formula; space group; system; method; result
LaZnC; No. 12; Cu_Zn defect, site fraction 1/8; DFT (PBEsol); energy of substitution 0.32 eV
KGeF3; P21/m; -; sX-LDA; calculated VBM–CBM gap 4.72 eV
Ba2Ti2O5; No. 123; -; HLE17; N(E) within ~0.4 eV of E_F 0.445 states/eV per atom
CsVCl6; C2/m; (010) surface, 13.8 Å film; HSE06 hybrid DFT; surface energy γ 0.03 J/m^2
Ca2Ti2SnO8; C2/m; -; HSE06 hybrid DFT; "length of lattice vector a 11.29 Å; cell parameter along the b axis 6.089 Å; lattice parameter c 5.238 Å; density ρ 4.184 g/cm^3; mean NN distance 2.008 Å; β (conventional cell) 111.3 deg"
HfTi2Al2(100); No. 127; 14.7 Å thick; r2SCAN meta-GGA; "mean NN distance 2.686 Å; height difference between the highest and lowest nuclei in the film 13.50 Å; minimum atomic pair distance r_min 2.580 Å"
Y2SnN; No. 194; -; DFT (PBEsol); cell volume per atom 20.2 Å³/atom
K2CuNbSe4; Fddd; (010) surface, 13.4 Å film; DFT (PBEsol); surface energy γ 0.22 J/m^2